DFT results

rev-vdW-DF2//r2SCAN+rVV10 run on bulk ScF3 (Pm-3m), etch reaction ScF3(s) + 3 HBr(g) → ScBr3(g) + 3 HF(g) (remark: only r2SCAN+rVV10 has a lab check's verdict) finished: net reaction energy per atom removed = 3.74 eV